Within PBEsol, CdIn2S4 (space group Fd-3m) is found to have a lowest optical phonon at the zone centre (negative if imaginary) of 46.35 cm⁻¹ and a birefringence (extraordinary less ordinary index) of 0.000.